| compound | symmetry | system | theory | remark | result |
|---|---|---|---|---|---|
| rhombohedral Pt2NiGe4 | R-3m | - | PBEsol | - | electronic DOS in a window of about ±0.4 eV centered on the Fermi energy 0.372 states/eV per atom |
| hexagonal Zr5Sn3S | P63/mcm | neutral native tin interstitial, 36-site supercell | N12 | doubtful: the average over energy may be far from the value at the Fermi level itself, and can even change the other way | electronic DOS in a window of about ±0.4 eV centered on the Fermi energy 0.508 states/eV per atom |
| trigonal Ta2Mo2CN3 | P3m1 | tungsten-for-molybdenum substitution (next to 3 C and 3 N), x_W = 25% | r2SCAN | - | cell length a 2.906 angstrom; lattice constant c 11.56 angstrom; average distance from the dopant site to its 6 nearest neighbors 2.211 angstrom; volumetric strain based on volume per atom -0.011 % |
| Ba2Pb4HfO8 | I4/mmm | - | SevenNet-0 (machine-learned potential) | - | arithmetic mean of the Voigt and Reuss shear moduli 33.85 GPa; isotropic Young's modulus in the Voigt–Reuss–Hill (VRH) scheme 89.47 GPa; Γ-point frequency of the computational cell's topmost phonon branch 544.5 cm-1; ν (Hill average) 0.321; longitudinal sound velocity vl (polycrystalline) 4.018 km/s; S-wave velocity of the polycrystalline material 2.062 km/s |
| orthorhombic CsRbCdSnTe4 | I222 | - | r2SCAN | - | harmonic mean of the directional hole effective masses 0.604 mₑ; enthalpy of mixing ΔH_mix from the I-42m end members Rb2CdSnTe4 and Cs2CdSnTe4 3.340 meV per atom |
| monoclinic MoTlOI4 | C2 | isolated sheet, 1 layer thick | HSE06 | not the ground state | computed Eg 1.39 eV |
| hexagonal Ru7Rh2Pt | P-6m2 | - | r2SCAN+rVV10 | - | electronic DOS in a window of about ±0.4 eV centered on the Fermi energy 0.957 states/eV per atom |
| MgLaNi2Si2 | C2/m | Fe substituting for Ni, 1 in 8 | HSEsol | - | electronic DOS in a window of about ±0.4 eV centered on the Fermi energy 0.425 states/eV per atom; spin polarisation of the electronic states near the Fermi level 8.24 %; total magnetic moment per cell 2.325 Bohr magnetons; max. atomic spin moment ms 2.704 Bohr magnetons |
| rhombohedral VRuCoSi3 | R3m | neutral native vanadium interstitial, 24-atom cell, μi = μi(pure element) | PET-OMat-S (machine-learned potential) | - | defect formation enthalpy ΔHf -1.41 eV |
| triclinic ordered Sn0.5Si2.5Ge2C | P1 | neutral tin on the silicon site (site 5 of 5), 24-site supercell | PBEsol | doubtful: the cells may differ in a second way, such as a distortion that only some of them made, so their differences needn't come from the stated change | electronic DOS in a window of about ±0.4 eV centered on the Fermi energy 0.234 states/eV per atom |
| monoclinic TiTa2Te4 (110) surface | C2/m | 10.4-Å-thick slab | PBEsol+DMFT | - | long-time d-shell moment in the paramagnet (maximum over sites) 1.053 Bohr magnetons; max. instantaneous d moment 1.889 Bohr magnetons |
| trigonal Pt2PdSe6 | P-31m | isolated sheet, 2-layer stack | rev-vdW-DF2 | - | electronic DOS in a window of about ±0.2 eV centered on the Fermi energy 0.375 states/eV per atom |